Computed values

Compound; Method; Remark; Result
film of Fe on AlGaN2(10-10); r2SCAN with HSE06 band edges; this method failed its lab check; "n-type SBH 1.95 eV; p-type SBH 2.23 eV"
film of V3Pt on GaSb(110); r2SCAN with HSE06 band edges; this method failed its lab check; "n-type SBH 0.20 eV; p-type SBH 0.34 eV"
interface between Sn(100) and ZnAl2O4(001); r2SCAN+rVV10 with HSE06 band edges; -; n-type SBH 2.54 eV
PtPb4 on Si(111); r2SCAN with HSE06 band edges; this method failed its lab check; "n-type SBH 0.53 eV; p-type SBH 0.59 eV"
film of PtCoO2(01-12) (R-3m) on RbIO3(11-20) (R3m); r2SCAN+rVV10 with HSE06 band edges; this method failed a lab check: a barrier's change between two metals on one substrate; "n-type SBH 0.65 eV; p-type SBH 2.94 eV"
film of Rh2Sn on InGaP2(001); r2SCAN with HSE06 band edges; this method failed its lab check; "n-type SBH 0.90 eV; p-type SBH 0.83 eV"
Pt2Ge on 3C-SiC(001); r2SCAN with HSE06 band edges; this method failed its lab check; "n-type SBH 0.74 eV; p-type SBH 1.48 eV"
film of Os on β-Ga2O3(100); r2SCAN with HSE06 band edges; this method failed its lab check; "n-type SBH 0.36 eV; p-type SBH 3.82 eV"
interface between Ni(001) and NaCl(001); r2SCAN+rVV10 with HSE06 band edges; -; n-type SBH 2.34 eV
interface between Co(0001) and Hf-terminated SrHfO3(101); r2SCAN+rVV10 with HSE06 band edges; -; n-type SBH 2.81 eV
I4/mcm CuAl2(110) on R-3c Ga2O3(0001); r2SCAN+rVV10 with HSE06 band edges; this method failed a lab check: a barrier's change between two metals on one substrate; "n-type SBH -0.03 eV; p-type SBH 4.67 eV"
film of ScB12 on InAs(100); r2SCAN with HSE06 band edges; this method failed its lab check; "n-type SBH -0.71 eV; p-type SBH 0.96 eV"